Computed values

- TiTaGe2 (space group Amm2, orthorhombic), (010) surface, 6.0 Å thick: PBEsol mean NN distance 2.602 angstrom, extent of the slab's atomic coordinates along the surface normal 4.402 angstrom, shortest interatomic distance d_min 2.570 angstrom
- AuPS4 (space group I-4), (100) surface, 9.8 Å film: PBE mean NN distance 2.118 angstrom, extent of the slab's atomic coordinates along the surface normal 8.661 angstrom, shortest interatomic distance d_min 2.058 angstrom
- zinc-blende CdS (space group F-43m), (110) surface, 10.4 Å film: PBEsol mean NN distance 2.484 angstrom, extent of the slab's atomic coordinates along the surface normal 8.570 angstrom, shortest interatomic distance d_min 2.450 angstrom
- Ga5P4As (space group Cm, monoclinic), (010) surface, 5.8 Å thick: PBEsol mean NN distance 2.347 angstrom, extent of the slab's atomic coordinates along the surface normal 4.485 angstrom, shortest interatomic distance d_min 2.320 angstrom
- MnFeNi2 (space group Pmmm, orthorhombic), (110) surface, 6.3 Å thick: PBE mean NN distance 2.453 angstrom, extent of the slab's atomic coordinates along the surface normal 4.495 angstrom, shortest interatomic distance d_min 2.424 angstrom
- Ni2GeSi (space group P21), (100) surface, 13.7 Å film: PBEsol mean NN distance 2.339 angstrom, extent of the slab's atomic coordinates along the surface normal 12.60 angstrom, shortest interatomic distance d_min 2.240 angstrom
- ZrGeO4, (001) surface slab, ~10 Å thick, outermost O replaced by S: PBEsol mean NN distance 1.915 angstrom, thickness excluding van der Waals radii 11.08 angstrom, first-neighbor distance from a substitutional site to the film's host atoms 2.182 angstrom
- BiSbSeTe2 (space group Pm, monoclinic), 2D form, 1 monolayer: PBE+D3(BJ) mean NN distance 2.950 angstrom, thickness excluding van der Waals radii 7.531 angstrom, length of lattice vector a 4.214 angstrom, unit-cell edge length b 7.295 angstrom
- bcc Fe (space group Im-3m), (001) surface, 9.8 Å film: PBEsol mean NN distance 2.416 angstrom, shortest interatomic distance d_min 2.412 angstrom
- L11 PtPd (space group R-3m, rhombohedral), (11-20) surface, 9.8 Å thick: PBE mean NN distance 2.708 angstrom, extent of the slab's atomic coordinates along the surface normal 8.361 angstrom, shortest interatomic distance d_min 2.655 angstrom
- NiCu5 (space group C2/m, monoclinic), (010) surface, 15.1 Å thick: PBEsol mean NN distance 2.470 angstrom, extent of the slab's atomic coordinates along the surface normal 13.66 angstrom, shortest interatomic distance d_min 2.432 angstrom
- Ge2SbAlSe5 (space group P3m1), sheet, 1 layer: rev-vdW-DF2 mean NN distance 2.729 angstrom, thickness excluding van der Waals radii 13.07 angstrom, length of lattice vector a 3.904 angstrom
- ScIn3C3 (space group P-6m2, hexagonal), (11-20) surface, 5.7 Å thick: r2SCAN mean NN distance 2.147 angstrom, extent of the slab's atomic coordinates along the surface normal 4.135 angstrom, shortest interatomic distance d_min 2.075 angstrom
- TiNbN2 (space group P-6m2, hexagonal), (11-20) surface, 4.4 Å thick: PBE mean NN distance 2.046 angstrom, extent of the slab's atomic coordinates along the surface normal 2.787 angstrom, shortest interatomic distance d_min 1.972 angstrom
- CuSnO2 (space group I4mm, tetragonal), (100) surface, 3.8 Å thick: PBEsol mean NN distance 1.967 angstrom, extent of the slab's atomic coordinates along the surface normal 3.256 angstrom, shortest interatomic distance d_min 1.921 angstrom
- Ga (space group Cmce), (010) surface, 7.6 Å film: PBEsol mean NN distance 2.628 angstrom, extent of the slab's atomic coordinates along the surface normal 5.561 angstrom, shortest interatomic distance d_min 2.562 angstrom
- MnCo2 (space group P-3m1, trigonal), (0001) surface, 5.9 Å thick: PBEsol (remark: doubtful) mean NN distance 2.362 angstrom, extent of the slab's atomic coordinates along the surface normal 3.814 angstrom, shortest interatomic distance d_min 2.362 angstrom
- tetragonal LiInO2, (100) surface, 10.8 Å thick: PBEsol mean NN distance 2.141 angstrom, extent of the slab's atomic coordinates along the surface normal 8.890 angstrom, shortest interatomic distance d_min 2.105 angstrom
- MoRu (space group P-6m2, hexagonal), (11-20) surface, 5.5 Å thick: PBE mean NN distance 2.592 angstrom, extent of the slab's atomic coordinates along the surface normal 3.792 angstrom, shortest interatomic distance d_min 2.585 angstrom
- Sn2Si3C2Ge3 (space group R3m, rhombohedral), (11-20) surface, 3.7 Å thick: r2SCAN mean NN distance 2.094 angstrom, extent of the slab's atomic coordinates along the surface normal 2.881 angstrom, shortest interatomic distance d_min 1.778 angstrom
- B1 CdO, (001) surface, 7.2 Å thick: PBE mean NN distance 2.383 angstrom, extent of the slab's atomic coordinates along the surface normal 4.777 angstrom, shortest interatomic distance d_min 2.378 angstrom
- epsilon-GaTe, 2D form, 2-layer stack: PBE+D3(BJ) mean NN distance 2.565 angstrom, thickness excluding van der Waals radii 13.32 angstrom, mean layer spacing 8.303 angstrom
- BaMgGe, (100) surface slab, ~12 Å thick, outermost Mg replaced by Ca: PBEsol mean NN distance 2.949 angstrom, thickness excluding van der Waals radii 10.15 angstrom, first-neighbor distance from a substitutional site to the film's host atoms 2.829 angstrom
- rock-salt HfN (space group Fm-3m, cubic), (110) surface, 4.8 Å thick: PBE mean NN distance 2.220 angstrom, extent of the slab's atomic coordinates along the surface normal 3.066 angstrom, shortest interatomic distance d_min 2.219 angstrom
- ZnPS3 (space group C2/m, monoclinic), 2D form, 1 monolayer: PBE+D3(BJ) mean NN distance 2.139 angstrom, thickness excluding van der Waals radii 3.226 angstrom, length of lattice vector a 5.933 angstrom
- CsCl-type YAu, (110) surface, 10.2 Å thick: PBE mean NN distance 2.999 angstrom, extent of the slab's atomic coordinates along the surface normal 7.675 angstrom, shortest interatomic distance d_min 2.975 angstrom
- FeTeS (space group Pmn21, orthorhombic), (100) surface, 9.0 Å thick: PBEsol (remark: doubtful) mean NN distance 2.242 angstrom, extent of the slab's atomic coordinates along the surface normal 7.575 angstrom, shortest interatomic distance d_min 2.091 angstrom
- CdSnTe2 (space group R-3m, rhombohedral), (11-20) surface, 6.7 Å thick: PBE mean NN distance 2.926 angstrom, extent of the slab's atomic coordinates along the surface normal 4.487 angstrom, shortest interatomic distance d_min 2.855 angstrom
- Pb2SSe (space group R-3m, rhombohedral), (11-20) surface, 10.6 Å thick: PBEsol mean NN distance 2.854 angstrom, extent of the slab's atomic coordinates along the surface normal 8.463 angstrom, shortest interatomic distance d_min 2.789 angstrom
- orthorhombic NiGe (space group Pnma, orthorhombic), (100) surface, 8.0 Å thick: PBEsol mean NN distance 2.349 angstrom, extent of the slab's atomic coordinates along the surface normal 7.211 angstrom, shortest interatomic distance d_min 2.310 angstrom
- NbMo2CN2 (space group P3m1), (11-20) surface, 5.8 Å film: PBE mean NN distance 2.074 angstrom, extent of the slab's atomic coordinates along the surface normal 4.329 angstrom, shortest interatomic distance d_min 2.006 angstrom
- B19 WIr (space group Pmma), (100) surface, 11.1 Å film: r2SCAN mean NN distance 2.667 angstrom, extent of the slab's atomic coordinates along the surface normal 8.848 angstrom, shortest interatomic distance d_min 2.641 angstrom